{"formula": "non-crystalline InGaZnO4", "case": "O atom (bonded to 1 In and 2 Ga; 3.13 Å from the defect) at an O vacancy (charge 0; the missing O was bonded to 3 In and 1 Zn; nearest metals In at 1.3 Å, In at 2.1 Å, Zn at 2.2 Å, In at 2.9 Å and Ga at 3.0 Å)", "xc": "r2SCAN meta-GGA", "remark": "such values missed their lab check; a learned potential made the glass", "quadrupole coupling C_Q of ¹⁷O [MHz]": 5.63, "field-gradient asymmetry η": 0.51}
{"formula": "amorphous InGaO_x (In/Ga = 1/1)", "case": "O atom (bonded to 2 In and 1 Ga at 1.89 to 2.10 Å), defect-free, quenched sample 2", "xc": "r2SCAN with semicore states", "remark": "such values missed their lab check; a learned potential made the glass", "quadrupole coupling C_Q of ¹⁷O [MHz]": 4.13}
{"formula": "amorphous indium gallium zinc oxide with an atomic ratio of In:Ga:Zn = 1:2:1", "case": "O atom (bonded to 1 In, 1 Ga and 1 Zn; to 1 In, 1 Ga and 2 Zn without the defect; 3.92 Å from the defect) at an O vacancy holding two H (charge 0; as two H on metals; the missing O was bonded to 1 In, 2 Ga and 1 Zn; nearest metals Ga at 1.8 Å, Ga at 2.1 Å, In at 2.1 Å, Zn at 2.6 Å and Zn at 3.6 Å)", "xc": "r2SCAN meta-GGA", "remark": "such values missed their lab check; a learned potential made the glass", "quadrupole coupling C_Q of ¹⁷O [MHz]": -4.52, "field-gradient asymmetry η": 0.30}
{"formula": "amorphous indium gallium zinc oxide with an atomic ratio of In:Ga:Zn = 4:2:3", "case": "O atom (bonded to 2 In and 1 Ga; 2.82 Å from the defect) at an O vacancy holding one H (charge +1; as H on metal; the missing O was bonded to 3 In; nearest metals In at 2.0 Å, In at 2.5 Å, Zn at 2.8 Å, In at 2.9 Å and In at 3.3 Å)", "xc": "HSE06 on r2SCAN geometries", "remark": "such values missed their lab check; a learned potential made the glass", "quadrupole coupling C_Q of ¹⁷O [MHz]": 5.03}
{"formula": "non-crystalline Ga2O3", "case": "O atom (bonded to 3 Ga; 3.71 Å from the defect) at interstitial H (charge +1; as a hydroxyl; nearest metals Ga at 2.4 Å, Ga at 2.5 Å, Ga at 2.6 Å, Ga at 2.6 Å and Ga at 2.7 Å)", "xc": "HSE06 on r2SCAN geometries", "remark": "such values missed their lab check; a learned potential made the glass", "quadrupole coupling C_Q of ¹⁷O [MHz]": 5.90}
{"formula": "amorphous In-Ga-Zn oxide (In:Ga:Zn = 2:2:1)", "case": "O atom (bonded to 2 In and 1 Ga at 1.94 to 2.11 Å), defect-free, quenched sample 8", "xc": "r2SCAN meta-GGA", "remark": "such values missed their lab check; a learned potential made the glass", "quadrupole coupling C_Q of ¹⁷O [MHz]": 3.08, "field-gradient asymmetry η": 0.61}